DFT results

We ran r2SCAN+rVV10 with HSE06 band edges on strontium sulfide (100) (Fm-3m) with a copper tantalum telluride (100) (P-43m) overlayer and found that its valence band offset ΔE_v (positive if lower in SrS) is 0.66 eV and its conduction band offset ΔE_c (positive if lower in SrS) is -1.12 eV.